Within HSE06 hybrid DFT, K<sub>3</sub>ZnF<sub>6</sub> (space group P-1) is found to have a calculated band-gap energy of 1.24 eV. Within r2SCAN+rVV10, C<sub>2</sub>H<sub>6</sub>ClCuN<sub>7</sub> (space group P2<sub>1</sub>/c) is found to have a slope of E<sub>g</sub> versus pressure of -5.9 meV/GPa, a calculated derivative of the band gap with respect to ln V of 0.10 eV, a calculated volume deformation potential of the minimum direct band gap of 0.10 eV, a normalized volume derivative of the magnetic moment, (V/M)(dM/dV) of 0.06 and a bulk modulus (K) of 16.3 GPa. Within r2SCAN+rVV10, C<sub>15</sub>H<sub>9</sub>BrN<sub>2</sub>O (space group P-1) is found to have a stiffness coefficient c<sub>45</sub> of 5.5 GPa, a stiffness coefficient c<sub>46</sub> of 4.4 GPa and a stiffness coefficient c<sub>56</sub> of 4.6 GPa. Zr<sub>5</sub>Fe<sub>2</sub>Pt (space group I4/mcm) was studied in r2SCAN meta-GGA, where its ⟨q<sub>Bader</sub>⟩(Zr) equals 1.16 e, its ⟨q<sub>Bader</sub>⟩(Fe) equals -1.60 e and its ⟨q<sub>Bader</sub>⟩(Pt) equals -2.60 e. Within r2SCAN+rVV10, Rb<sub>2</sub>PbP<sub>2</sub>S<sub>6</sub> (space group R-3m) is found to have an atomic volume of 28.0 Å³ per atom. BaLa<sub>3</sub> (space group P4/mmm) was studied in r2SCAN meta-GGA, where its bulk resistivity times mean free path along the axis where the product is largest equals 39.5 ×10⁻¹⁶ Ω m². Within r2SCAN meta-GGA, strontium orthogermanate (Sr<sub>2</sub>GeO<sub>4</sub>) (space group Ama2) is found to have a hole effective mass along the a axis of 0.59 m₀, a m<sub>h</sub>* along c of 4.3 m₀ and a hole effective mass along the b axis of 4.4 m₀. K<sub>2</sub>IrH<sub>7</sub> (space group C2/c) was studied in HSE06 hybrid DFT, where its calculated band-gap energy equals 5.18 eV. Within r2SCAN+rVV10, Hf<sub>2</sub>CBi<sub>2</sub> (space group R-3m) is found to have a V<sub>zz</sub> at the Hf nucleus of 5.01 ×10²¹ V/m², an asymmetry parameter of the electric field gradient at Hf of 0.00, a magnitude of the Hf quadrupole coupling constant of 409 MHz, a highest Hf NQR frequency of 87.6 MHz, a V<sub>zz</sub> at the C nucleus of -0.04 ×10²¹ V/m² and an asymmetry parameter of the electric field gradient at C of 0.05. Ra2CmMoO6 (space group I4/mmm) was studied in HSE06 hybrid DFT, where its largest absolute value of the integrated magnetization in a Cm atomic sphere equals 6.35 μ_B and its max. abs. magnetic moment per Mo atom (within atomic spheres) equals 0.50 μ_B. CaCu<sub>2</sub>O<sub>4</sub> (space group I4<sub>1</sub>/a) was studied in r2SCAN meta-GGA, where its mean Bader basin volume V<sub>Bader</sub> of Ca equals 11.2 Å³, its mean Bader basin volume V<sub>Bader</sub> of Cu equals 8.9 Å³ and its mean Bader basin volume V<sub>Bader</sub> of O equals 11.8 Å³. Within r2SCAN+rVV10, K2ZnGeS4 (space group I-4) is found to have an occupation n_4p per Ge atom of 2.2, an occupation n_3p per S atom of 4.9 and a VBM-referenced center of mass of the occupied S 3p partial DOS of -1.86 eV.